Computed values

r2SCAN meta-GGA run on La2Cd2Zn15 (space group R-3m, rhombohedral), (01-12)-oriented surface finished: γ_surf = 1.16 J m⁻²
r2SCAN meta-GGA run on AgGe32Si31 (space group P-43m, cubic), (211)-oriented surface finished: γ_surf = 1.31 J m⁻²
r2SCAN meta-GGA run on Sc3Al5O12 (space group Ia-3d, cubic), (100)-oriented surface (remark: may be polar) finished: γ_surf = 2.57 J m⁻²
r2SCAN meta-GGA run on perovskite-type TmRh3B, (211)-oriented surface finished: γ_surf = 2.47 J m⁻²
r2SCAN+rVV10 run on Sn15GeH64 (space group P1), (10-1) surface finished: γ_surf = 0.09 J m⁻²
r2SCAN meta-GGA run on Mg5Au4Ge (space group C2/m), (31-2) surface finished: γ_surf = 0.82 J m⁻²
r2SCAN meta-GGA run on CaMg8Hg3S12 (space group P1), (001) surface finished: γ_surf = 0.48 J m⁻²
r2SCAN meta-GGA run on FeGa35N36 (space group P3m1), (10-11) surface finished: γ_surf = 2.72 J m⁻²
r2SCAN+rVV10 run on La5Sb4S (space group R-3m, rhombohedral), (10-17)-oriented surface finished: γ_surf = 0.80 J m⁻²
r2SCAN+rVV10 run on tin hexaselenohypodiphosphate (Sn2P2Se6) (space group Pc, monoclinic), (011)-oriented surface finished: γ_surf = 0.26 J m⁻²
r2SCAN+rVV10 run on Al5Sb3Te3 (space group Cm, monoclinic), (13-1)-oriented surface finished: γ_surf = 0.70 J m⁻²
r2SCAN meta-GGA run on ScAl2 (space group Cmmm, orthorhombic), (131)-oriented surface finished: γ_surf = 1.37 J m⁻²
r2SCAN meta-GGA run on ε-dititanium nitride (space group P42/mnm, tetragonal), (111)-oriented surface finished: γ_surf = 2.49 J m⁻²
r2SCAN meta-GGA run on Ni3GaGe2 (space group P6/mmm, hexagonal), (20-21)-oriented surface, treated as non-magnetic finished: γ_surf = 1.45 J m⁻²
r2SCAN meta-GGA run on Ag2InAlO4 (space group P2/m, monoclinic), (100)-oriented surface finished: γ_surf = 0.91 J m⁻²
r2SCAN+rVV10 run on barium trisulfide (BaS3) (space group P21212, orthorhombic), (120)-oriented surface finished: γ_surf = 0.45 J m⁻²
r2SCAN meta-GGA run on orthorhombic yttrium nickelate, (301)-oriented surface finished: γ_surf = 1.59 J m⁻²
r2SCAN meta-GGA run on Sr7MgMn4Fe4O24 (space group R3m), (10-11) surface finished: γ_surf = 1.08 J m⁻²
r2SCAN meta-GGA run on AgMg2GaS4 (space group I-42m, tetragonal), (102)-oriented surface finished: γ_surf = 0.60 J m⁻²
r2SCAN meta-GGA run on Ca16CuSi7O32 (space group P1, triclinic), (010)-oriented surface finished: γ_surf = 0.95 J m⁻²
r2SCAN meta-GGA run on Zr3ZnGa3 (space group Cmcm, orthorhombic), (010)-oriented surface finished: γ_surf = 1.68 J m⁻²
r2SCAN meta-GGA run on Ti2Ni2In (space group P42/mnm, tetragonal), (100)-oriented surface, treated as non-magnetic finished: γ_surf = 2.11 J m⁻²
r2SCAN+rVV10 run on Tl2CdSnTe4 (space group I-42m), (310) surface finished: γ_surf = 0.38 J m⁻²
r2SCAN meta-GGA run on cadmium(II) chromate (CdCrO4) (space group Cmcm, orthorhombic), (111)-oriented surface, treated as non-magnetic finished: γ_surf = 0.57 J m⁻²
r2SCAN meta-GGA run on Ca3Al2N4 (space group C2/c), (100) surface (remark: may be polar) finished: γ_surf = 1.68 J m⁻²
r2SCAN meta-GGA run on FeGeSi30 (space group P1, triclinic), (21-1)-oriented surface, treated as non-magnetic (remark: may be polar) finished: γ_surf = 1.52 J m⁻²
r2SCAN+U run on CaMnGe2O6 (space group C2/c, monoclinic), (110)-oriented surface finished: γ_surf = 0.76 J m⁻²
r2SCAN+rVV10 run on Bi4GeSe7 (space group P-3m1, trigonal), (10-12)-oriented surface finished: γ_surf = 0.48 J m⁻²
r2SCAN+rVV10 run on SrBi2 (space group P21/m, monoclinic), (011)-oriented surface finished: γ_surf = 0.57 J m⁻²
r2SCAN meta-GGA run on K2ZnSiO4 (space group Pca21, orthorhombic), (101)-oriented surface (remark: perhaps lowered by a distortion) finished: γ_surf = 0.70 J m⁻²
r2SCAN meta-GGA run on ZnBeTe2 (space group I-42d, tetragonal), (110)-oriented surface finished: γ_surf = 0.37 J m⁻²
r2SCAN meta-GGA run on Ta2Mo5 (space group R-3m), (21-37) surface finished: γ_surf = 3.22 J m⁻²